Calculated properties

PBEsol gives SrNiAl2 in Cmcm a lowest optical phonon at the zone centre (negative if imaginary) of 83.03 cm⁻¹.

rMS-RPBEl predicts that NbRuCo4 in F-43m has a computed band gap of 0.0 eV.